DFT results

| crystal | symmetry | experiment | functional | static dielectric constant κ |
|---|---|---|---|---|
| rhombohedral perovskite mercury titanate | R3c, rhombohedral | - | r2SCAN | 68.3 |
| L-SbOF | Pnma | - | HSE06 | 20.9 |
| neodymium orthoniobate (NdNbO4) | I41/amd, tetragonal | NdNbO4 (C2/c): static permittivity = 19.6 (ceramic, microwave frequency) | r²SCANh | 10.4 |
| forsterite (dimagnesium silicate) | - | static permittivity = 6.2 (forsterite, 298 K) | r2SCAN | 6.8 |
| ZrTi3O8 | P2 | - | HSE06 | 63.4 |
| molybdenum(IV) telluride (MoTe2) | R3m, rhombohedral | MoTe2 (2H, P63/mmc): static permittivity = 22.3 (in the basal plane, infrared reflectivity) | HSE06+D3 | 17.9 |
| Gd1 O6 Ti2 Tl1 | Cmc21, orthorhombic | - | r²SCAN, with HSE06's ε∞ | 26.8 |
| KSrIrWO6 | F-43m | - | PBEsol | 23.8 |